Q: What does r²SCAN give for H segregated at the Σ5 (210)[001] symmetric tilt grain boundary in fcc Au (one solute per 0.76 nm² of boundary area) (remark: this method missed its lab check)?
A: The segregation energy from an interstitial site in bulk Au (negative if bound) (most stable site) is -0.38 eV.